Computed values

1. Cs₂LiIrBr₆ (P-3m1, trigonal), (11-20) surface, 11.2 Å film: DFT-LDA (remark: doubtful: it includes the strain energy of another functional's geometry) γ_surf 0.2 J/m²
2. ordered CoGa₀.₅Al₀.₅ (Fm-3m, cubic), (110) surface, 10.0 Å film: DFT-LDA (remark: doubtful: it includes the strain energy of another functional's geometry) γ_surf 2.2 J/m²